First-principles data

formula & symmetry & functional & result \\
\hline
cubic CoPdCu$_6$ & Fm-3m, no. 225 & r²SCAN & density 9.43 g/cm3; decomposition energy (negative if stable) 79 meV atom⁻¹; E$_{coh}$ 4.00 eV/atom; DOS(E$_F$) 0.33 per eV per atom \\
Co2Pd3ZnAl3 & I4mm & r²SCAN & bulk modulus B$_0$ 161 GPa \\